Simulation summary

r²SCAN gives WOs₂Ni (P4/mmm) a Debye temperature Θ_D from the average sound velocity of 431.0 K. BEEF-vdW predicts that In5AlSb6 (Pm) has a V/N of 36.1 Å³ per atom. SevenNet-0 (machine-learned potential) gives Hf3SnO2 (C2/m) a V/N of 15.8 Å³ per atom. TASK gives MgZnSiAl2 (I4mm) (+3% uniaxial strain along [110]) a reflectivity at 589 nm of 38.26 %, a refractive index n (λ = 589 nm) of 3.859, an absorption index k at 589 nm of 1.180, a refractive index n (λ = 193 nm) of 0.568 and an absorption index k at 193 nm of 2.478.